Crystal	Space group	System	Theory	Remark	Result
Ga$_5$PtRh$_4$	No. 123	(110) face, thickness t = 4.1 Å	PBEsol	-	surface formation energy 1.65 J/m2
Ag$_6$BaSr$_2$	No. 191	(10-10) face, thickness t = 7.1 Å	HSE06	doubtful	vacuum work function 3.25 eV
Hf$_3$Te	No. 82	-	AM05	-	density of states within about 0.4 eV of the Fermi energy 0.689 states/eV per atom
Hf$_3$Se$_6$Te$_2$Zr	No. 10	neutral H interstitial, relative to the pure elements, supercell of 24 atoms	HSE06+D3(BJ)	doubtful: it includes the strain energy of another functional's geometry	formation enthalpy 0.98 eV
O$_4$SeSr	No. 88	(001) face, thickness t = 9.1 Å	HSE03	-	ionization energy 8.29 eV
L12 Au$_3$Cu	-	Au-site Sc, on 1 of 24 sublattice sites	r2SCAN+D3(BJ)-ATM	-	ΔE$_{sub}$ -2.00 eV
TaMo7	R-3m	V substituting for Mo (site 2 of 4), 1 in 28	r2SCAN+SOC	-	ΔE$_{sub}$ -0.34 eV
Mo$_5$W$_3$	No. 229	Mo-site Fe (next to 8 Mo), on 1 of 20 sublattice sites	BEEF-vdW	doubtful	total magnetization of the cell 3.124 μB
Ti2NbPd8	C2/m	-	MACE-MPA-0 (machine-learned potential)	-	lowest zone-center optical phonon frequency (negative if imaginary) 81.11 cm-1
Pt4Pd4Zn	I4/mmm	(110) surface, 17.4 Å film	PBEsol	-	density of states within about 0.2 eV of the Fermi energy 1.227 states/eV per atom
Ca$_2$Cu$_3$Ga	No. 194	-	PBEsol	-	lowest zone-center optical phonon frequency (negative if imaginary) 86.38 cm-1
Sr4SnO6	R-3c	-	PBEsol	-	electron effective mass m* 0.34 m_0